DFT results

r2SCAN-L run on Pt2Sc3Mg [Pmc2_1], Zr_Sc defect (site 1 of 3), 1 in 12 finished: density of electronic states g(E) within roughly 0.4 eV on either side of the Fermi level = 0.815 states/eV per atom
r2SCAN run on AgVO3 (silver vanadium trioxide) [Im-3] (remark: doubtful: the average over energy may be far from the value at the Fermi level itself, and can even change the other way) finished: density of electronic states g(E) within roughly 0.4 eV on either side of the Fermi level = 0.336 states/eV per atom
r2SCAN+D3(BJ)-ATM run on Nb2TaTiN4 [P4mm], (110)-oriented surface, 8.6 Å film finished: γ_surf = 1.61 J/m^2
HSE06 run on CaBaSi [Pnma], (100)-oriented surface, 4.2 Å film finished: electron affinity = 1.83 eV
optB88-vdW+U run on chalcopyrite-type zinc germanium diphosphide, Br_P defect, 1 in 16 finished: calculated largest gap near EF = 0.344 eV, calculated energy separation between the highest filled and lowest empty states = 0.228 eV [lab value: undoped ZnGeP2 (I-42d): band gap 2.2 eV]
HSE06 run on MoTa [P4/nmm], (100)-oriented surface, 4.8 Å film (remark: doubtful) finished: density of electronic states g(E) within roughly 0.2 eV on either side of the Fermi level = 0.845 states/eV per atom
PBEsol run on GaY3Se2 [Immm], (010)-oriented surface, 11.5 Å film finished: γ_surf = 0.75 J/m^2
HSE06 run on CoMg [Fd-3m], Cu_Co defect (site 1 of 2), 1 in 12 (remark: doubtful: the cells may differ in a second way, such as a distortion that only some of them made, so their differences needn't come from the stated change) finished: substitution energy E_sub = -1.14 eV
r2SCAN run on MnPrGe [P4/nmm], (100)-oriented surface, 4.0 Å film (remark: doubtful: the cell isn't fully relaxed) finished: density of electronic states g(E) within roughly 0.2 eV on either side of the Fermi level = 1.944 states/eV per atom, electron spin polarization in an energy window around EF = 61.51 %, highest spin moment of any atom = 4.220 μB
PBEsol run on InAuPd2Sc4 [R-3m], (11-20)-oriented surface, 11.8 Å film finished: work function φ = 3.73 eV
PBEsol run on Pr2O2Te (praseodymium oxytelluride) [I4/mmm], (100)-oriented surface, 5.9 Å film finished: magnetic moment = 0.80 μ_B/atom
AM05 run on ZnNiCaSr [R3m] finished: formation energy = -0.05 eV/atom
PBEsol run on CdPb4S5 [I4/m], (001)-oriented surface, 8.8 Å film finished: electron affinity = 3.51 eV
HSE06 run on PbAl2S4 [P4/nbm] finished: calculated band gap = 2.88 eV
r2SCAN run on Au2Pd6Pt [C2/m], (001)-oriented surface, 15.8 Å film finished: mean NN distance = 2.747 angstrom, geometric slab thickness excluding atomic radii = 14.78 angstrom, min. internuclear distance = 2.710 angstrom
PBEsol run on Rh2IrTi3 [P4/mmm] finished: density of electronic states g(E) within roughly 0.2 eV on either side of the Fermi level = 1.147 states/eV per atom, Voigt–Reuss–Hill shear modulus = 67.01 GPa, aggregate Young's modulus Y (VRH) = 182.7 GPa, C11 = 344.3 GPa, C12 = 145.4 GPa, C13 = 177.9 GPa
SevenNet-l3i5 (machine-learned potential) run on Ba2SrAg2 [P4/mbm], neutral Ag vacancy, 30-atom cell, from the pure elements finished: energy of formation = 0.69 eV
PBEsol run on ZnRhSr2 [R3m], neutral V_Zn defect, 28-atom cell finished: density of electronic states g(E) within roughly 0.4 eV on either side of the Fermi level = 0.587 states/eV per atom
SG4 run on Sn2MgAs2 [R-3m], (11-20)-oriented surface, 6.1 Å film (remark: doubtful: it includes the strain energy of another functional's geometry) finished: γ_surf = 0.64 J/m^2
r2SCAN run on AlScN2 [P2/m], neutral V_Sc defect (site 2 of 3), 32-atom cell (remark: doubtful: the moment doesn't fit the electron count, so bands are partly filled on this k-mesh) finished: total spin magnetic moment of the cell = 2.45 μB, highest spin moment of any atom = 0.547 μB
r2SCAN+rVV10 run on Heusler Co2FeGe, Cr_Fe defect, 1 in 8 finished: density of electronic states g(E) within roughly 0.4 eV on either side of the Fermi level = 0.209 states/eV per atom, electron spin polarization in an energy window around EF = 65.92 %, total spin magnetic moment of the cell = 46 μB, highest spin moment of any atom = 3.110 μB
HSEsol run on GaCuAu4, film, in (010) orientation,, about 11 Å thick ({001} on the underlying tetragonal axes), with Pd for the outermost Au (remark: doubtful) finished: work function φ = 4.96 eV
rev-vdW-DF2 run on GaPd2LaGe [P4/nmm], (100)-oriented surface, 6.5 Å film finished: calculated band gap = 0.00 eV
GAM run on Ca3PdIn3Ge2 [P-62m], (10-10) surface, 12.6 Å film finished: work function φ = 3.05 eV